formula	symmetry	case	theory	remark	result
baddeleyite (zirconium oxide)	-	C atom occupying an O lattice site, charge +3, spin 1/2, on the O site with 3 Zr at a mean 2.09 Å, about C1 symmetry, nucleus: Zr with 7 O at 2.09 to 2.23 Å, 2.92 Å from the atom with the most spin	DD-PBE0 on HSE06 geometries	the isotropic part lacks core polarization	⁹¹Zr anisotropic hyperfine coupling constant b (A∥ = a + 2b) -1.80 MHz
CH2CH2OH(ads) on Pt(111)	-	-	r2SCAN+rVV10//rev-vdW-DF2	the same calculation in rev-vdW-DF2 missed its lab check	E_f [CH4(g)/H2O(g)/H2(g) reference] 1.28 eV
glassy Ga2O3	-	Ga atom (bonded to 5 O; 3.93 Å from the defect) at an O vacancy holding one H (charge -1; as H on metal; the missing O was bonded to 3 Ga; nearest metals Ga at 1.8 Å, Ga at 1.9 Å, Ga at 2.4 Å, Ga at 3.3 Å and Ga at 3.6 Å)	HSE06 on r2SCAN geometries	such values missed their lab check; a learned potential made the glass; metals trap two of the electrons, and in HSE06 such forms are almost never as stable as charge +1	C_Q(⁷¹Ga) -13.7 MHz
O2 adsorbed on Rh(111) already carrying 6.0 CO adsorbates per square nanometre	-	surface cell area 1.01 nm²	RPBE//rev-vdW-DF2	the same calculation in rev-vdW-DF2 missed its lab check on clean surfaces; an adsorbed state may be short-lived	ΔE_ads relative to the clean surface (positive = weaker adsorption) 0.25 eV
adsorbate-free Mo (110) facet	-	C atom (bonded to H, 2 C and Co; one of 5 alike) of intact adsorbed CoCp(CO)2, adsorbed at a surface density of 0.89 × 10¹⁴ per cm²	PBEsol ΔSCF on r2SCAN+rVV10 geometries	its lab check passed, but had no case like this	binding energy E_b of the carbon 1s level with respect to the Fermi energy after calibration to one experimental line 284.62 eV
carborundum (SiC)	P6_3mc	V_C defect at the basal 30° Shockley partial dislocation with C core, 4H polytype, Burgers vector 1/3⟨1-100⟩, line along ⟨11-20⟩, glide plane (0001), core structure: glide set, with its core atoms paired along the line, one defect per 12.3 Å of line	r2SCAN	not checked against measurements	(+1/0) transition level above the bulk valence band maximum for the defect at the dislocation core 0.90 eV; (+2/+1) transition level above the bulk valence band maximum for the defect in bulk material 1.23 eV; (+1/0) transition level above the bulk valence band maximum for the defect in bulk material 1.44 eV; (0/-1) transition level above the bulk valence band maximum for the defect in bulk material 2.24 eV; (-1/-2) transition level above the bulk valence band maximum for the defect in bulk material 2.36 eV
otherwise H-passivated Si(001)-2×1 surface	-	reaction AsH2C(CH3)3(g) → AsHC(CH3)3* + H* (dissociative adsorption; AsHC(CH3)3 goes to the Si atom and H to the Ge atom) at the two atoms of one dimer (bare Si and bare Ge), 2.36 nm² surface cell	HSE06-D3(BJ)//r2SCAN+rVV10	not checked against measurements	pre-reaction adsorption energy, negative when bound -1.60 eV; overall reaction energy, from the separated reactants to the product -2.50 eV
c-indium sesquioxide	-	Na atom occupying an In lattice site, In position of site symmetry C2, charge state 0	PBEsol (partly with r2SCAN force constants) + T-matrix and Boltzmann transport	the same calculation in r2SCAN missed its lab check	defect density threshold for 10% suppression of κ_ph at T = 300 K 3.8e+19 cm⁻³; defect density threshold for 50% suppression of κ_ph at T = 300 K 6.4e+20 cm⁻³
gas-phase dissociation InMe2(hfac) → InMe2 + hfac	-	hfac: hexafluoroacetylacetonato	ωB97M-V//ωB97X-D3(BJ)	not checked against measurements	BDE(0 K) 4.44 eV
a-SiO2 (4.1 OH/nm²)	-	reaction O-H* + Hf(MeCp)2Me(OMe) → O-Hf(MeCp)2Me* + MeOH (Hf(MeCp)2Me(OMe) = methoxo(methyl)bis(methylcyclopentadienyl)hafnium) at a full inhibitor layer of acetic acid (bound by AcOH + OH* → C2H3O2* + H2O; 3.4 per nm²), less one molecule per cell,, 1.45 nm² supercell	rev-vdW-DF2//r2SCAN+rVV10	not checked against measurements; one patch of a glass that a learned potential made; the slab has a lower form	E_TS − E(separated reactants) -0.07 eV; E_a from the adsorbed state 0.91 eV; transition-state destabilization by the inhibitor (positive if raised), inhibited minus uninhibited surface at their respective best sites 0.66 eV; E(adsorbed products) − E(separated reactants) -0.25 eV; overall reaction energy, separated reactants to separated products -0.40 eV
CoCp2 adsorbed on fluorinated monoclinic HfO2(001), with 7.6 bridging F per nm²	-	0.95 intact molecules per nm²	r2SCAN+rVV10	one of several forms of this termination; the surface is metastable, as it has a lower form	surface preparation energy (distortion to the adsorption geometry) 0.28 eV; adsorbate distortion energy 0.16 eV; interaction energy of the deformed adsorbate and surface -1.47 eV; non-local dispersion part of the adsorption energy -0.48 eV
cleavage of the Ta–O bond by aqueous HF2⁻ in the TaO(OH)2-OTaO(OH)2 cluster model of Ta2O5	-	3 additional explicit waters, etchant concentration 1 mol/L, via initial coordination of the entering group to the metal	r2SCAN-D4/SMD//B3LYP-D4	this method missed its lab check; includes the metal's uptake of water; the metal may hold too few waters; forms with a further bridge, which can be much lower, were left out	G_rel of the reactant complex (RC) at 25 °C, with the infinitely separated reactants set to zero -51.3 kJ/mol; free energy of TS1 (Ta–F formation with H transfer) relative to the isolated reactants at 25 °C -35.0 kJ/mol; Gibbs free energy at 25 °C of intermediate Int1 (after the metal binds a new ligand other than water, before bond cleavage) referenced to the infinitely separated reactants -100.5 kJ/mol; G(TS2) − G(separated reactants) for the Ta–F bond-forming and H-transfer step at 25 °C -83.6 kJ/mol; second-intermediate free energy referenced to the free reactants (bond not yet broken, entering group other than water bonded to the metal, 25 °C) -155.3 kJ/mol; G(TS3, 2 H transfers) − ΣG(isolated reactants) at 25 °C -107.5 kJ/mol